Simulation summary

compound & case & method & remark & result \\
\hline
Re_i in amorphous TaN & geometry-optimized from the largest cavities, site average & r²SCAN & a learned potential made the glass & Bader charge of Re at rest -0.01 e; volume assigned to rhenium at rest by Bader partitioning of the charge density 17.9 Å^3; magnetic moment of Re at its equilibrium site 0.0 μB; shortest Re–X distance (X = any atom), relaxed geometry 2.07 Å \\
one Re atom on free-standing monolayer 1H-WS2 with one S vacancy in the upper face & where it lands from above & r2SCAN+rVV10 & - & Re Bader charge 0.14 e; Hirshfeld moment on Re 2.60 μB; net magnetic moment (spin) 3 μB; minimum Re–W separation 2.62 Å \\